Within r2SCAN+rVV10 shifted to the HSE06 gap, AgBi2InSe5 [Cmc21] is found to have a refractive index n (λ → ∞) of 3.36, a high-frequency relative permittivity of 11.3, a refractive index n (λ = 589 nm) of 4.25, a birefringence Δn at long wavelengths of 0.218, a refractive-index anisotropy at 589 nm of 0.365 and a direct absorption edge (α = 1 μm⁻¹) of 1.85 eV.

K2BaCd2O4 [C2/m] was studied in r2SCAN meta-GGA, where its theoretical VBM–CBM gap equals 1.81 eV.

Within r2SCAN+rVV10, CsLiSnS2 [C2/m] is found to have a distance to the convex hull of 17 meV/atom, a cohesive energy of 3.54 eV per atom, a crystallographic density D_x of 3.85 g/cm3 and a formation energy with SOC of -1.134 eV per atom.

Within r2SCAN meta-GGA, Al2GeSe4 [Cccm] is found to have a Ge quadrupolar coupling magnitude of 8.24 MHz and a highest-frequency Ge NQR line of 1.35 MHz.

Within r2SCAN meta-GGA, Pd9InAl2 [P4/mmm] is found to have a mean atomic volume of 15.0 Å^3/atom.

Within r2SCAN+rVV10, PbCeI6 [C2/c] is found to have a mean Bader atomic volume of lead of 26.3 Å3, a mean Bader atomic volume of cerium of 20.4 Å3 and a mean Bader atomic volume of iodine of 50.8 Å3.

Within r2SCAN meta-GGA, Nb6Ru5Pt [C2/m] is found to have a ħω_p of 3.60 eV, an RMS Fermi velocity of 3.31 ×10⁵ m/s, an interconnect figure of merit ρλ of 14.5 ×10⁻¹⁶ Ω m², a minimum unscreened plasma frequency of 3.01 eV, a Drude plasma energy (maximum over directions) of 3.93 eV and a ρλ product along the best axis of 13.0 ×10⁻¹⁶ Ω m².

SrPt5Ge3 [Cmcm] was studied in r2SCAN meta-GGA, where its CIE 1976 lightness equals 76, its colour parameter a* equals 1, its b* equals 3 and its C* value in CIELAB color space equals 4.

Within r2SCAN meta-GGA, Ba3Pd2Zn3 [Cmcm] is found to have a small-sphere absorption in water over the 400–700 nm range of 27 μm²/μm³ and a small-sphere absorption in water over the 700–1350 nm range of 6.1 μm²/μm³.

Y6PtAu5 [Immm] was studied in r2SCAN meta-GGA, where its real part of the dielectric function at 633 nm equals -3.2 and its imaginary permittivity ε″ at 633 nm equals 5.0.

Within r2SCAN meta-GGA, TaW6Mo [P4/mmm] is found to have a ρλ product along the least favorable axis of 13.0 ×10⁻¹⁶ Ω m².

Within r2SCAN+U, RbCu2H3Se2O10 [C2/m] is found to have a distance to the convex hull of 0.0 meV/atom and a crystallographic density D_x of 4.12 g/cm3.

Ni3Au2In2 [R-3m] was studied in r2SCAN meta-GGA, where its reflectivity (450 nm) equals 50 %, its reflectivity (550 nm) equals 44 %, its reflectivity (633 nm) equals 57 % and its reflectivity (650 nm) equals 58 %.

Within r2SCAN+U, ZnCrF6 [R-3] is found to have a rigidity modulus of 30.7 GPa, an E of 70.0 GPa, a Poisson ratio of 0.14, a crystallographic density D_x of 4.02 g/cm3, an inverse volume compressibility of 28.0 GPa and an A^U of 2.3.

Within r2SCAN+U, Rb2Pu3ZrO12 [R-3] is found to have a magnetic moment per atom of 0.33 μ_B/atom.

Sc2ZrAu6 [C2/m] was studied in r2SCAN meta-GGA, where its reflectivity (450 nm) equals 46 %, its reflectivity (550 nm) equals 48 %, its reflectivity (633 nm) equals 49 % and its reflectivity (650 nm) equals 49 %.